Calculated properties

1. Ce2NiRh3 (space group R-3m), (12-32) surface: DFT (r2SCAN) γ_surf 1.5 J/m2